Computed values

1. amorphous gallium zinc oxide with an atomic Ga:Zn ratio of 1:5, Zn atom (bonded to 4 O; 2.44 Å from the defect) at interstitial H (charge -1; as a hydroxyl; nearest metals Zn at 2.4 Å, Zn at 2.4 Å, Zn at 2.4 Å, Ga at 2.9 Å and Zn at 2.9 Å): HSE06 on r2SCAN geometries (remark: such values missed their lab check; a learned potential made the glass; metals trap two of the electrons, and in HSE06 such forms are almost never as stable as charge +1) ⁶⁷Zn quadrupolar coupling constant C_Q 17.1 MHz
2. non-crystalline In–Ga–Zn oxide with [In]:[Ga]:[Zn] = 4:1:1, Zn atom (bonded to 5 O; to 4 O without the defect; 3.07 Å from the defect) at an O vacancy holding one H (charge -1; as H on metal; the missing O was bonded to 3 In and 1 Ga; nearest metals In at 1.6 Å, In at 1.7 Å, In at 2.5 Å, In at 3.3 Å and In at 3.4 Å): DFT (r2SCAN) (remark: such values missed their lab check; a learned potential made the glass; it may ionize in a larger cell; metals trap two of the electrons, and in HSE06 such forms are almost never as stable as charge +1) ⁶⁷Zn quadrupolar coupling constant C_Q -26.4 MHz, η (EFG) 0.81
3. InGaZnO4 in a low-density amorphous state at 4.75 g/cm³, Zn atom (bonded to 4 O; 3.36 Å from the defect) at an O vacancy holding one H (charge -1; as H on metal; the missing O was bonded to 2 In and 1 Ga; nearest metals Ga at 1.9 Å, In at 2.0 Å, In at 2.2 Å, Zn at 3.3 Å and Zn at 3.4 Å): HSE06 on r2SCAN geometries (remark: such values missed their lab check; a learned potential made the glass; the structure isn't a minimum in HSE06; metals trap two of the electrons, and in HSE06 such forms are almost never as stable as charge +1) ⁶⁷Zn quadrupolar coupling constant C_Q 20.9 MHz
4. non-crystalline In–Ga–Zn oxide with [In]:[Ga]:[Zn] = 4:2:3, Zn atom (neighbours O at 1.93, 2.03, 2.31 and 2.31 Å; H at 1.61 Å; nearest metal In at 3.16 Å; 1.61 Å from the defect) at an O vacancy holding one H (charge -1; as H on metal; the missing O was bonded to 3 In and 1 Zn; nearest metals In at 1.9 Å, In at 2.2 Å, In at 2.2 Å, In at 2.4 Å and Zn at 2.9 Å): HSE06 on r2SCAN geometries (remark: such values missed their lab check; a learned potential made the glass; it may ionize in a larger cell; metals trap two of the electrons, and in HSE06 such forms are almost never as stable as charge +1) ⁶⁷Zn quadrupolar coupling constant C_Q 26.4 MHz, η (EFG) 0.23